DFT results

With hybrid DFT (HSE06), we obtain for a (001) thin film of cadmium oxide (about 12 Å thick, with Cu for the outermost Cd) (remark: doubtful: this k-mesh is coarse for a metal) a work function of 6.73 eV.

With revPBE, we obtain for neutral v_Ge (next to 2 S and 1 Se) in a sheet of ordered GeS0.5Se0.5 (32-atom cell) a work function of 4.61 eV.

Calculations on a (010)-oriented PtPdSi2 surface (No. 31) (11.1 Å film) with DFT (r2SCAN) yield a work function of 4.92 eV.

With DFT (r2SCAN), we obtain for the (111) surface of L12 Fe3Pt (Pm-3m) (4.3 Å film) a work function of 4.84 eV.

With DFT-PBE, we obtain for a (0001)-oriented Zr3N2 surface (No. 167) (10.5 Å film) a work function of 4.41 eV.

With DFT (LDA), we obtain for a two-dimensional (2D) nanosheet of HfSnS2Se2 (No. 10) (1 layer) a work function of 6.31 eV.

With DFT (r2SCAN), we obtain for the (10-10) surface of HfZrN2 (R-3m) (5.5 Å film) a work function of 3.88 eV.

With DFT (LDA), we obtain for a (100) film of NbWGe2Si2 (about 12 Å thick (on the ordered crystal's own axes), with V for the outermost Ge) a work function of 4.26 eV.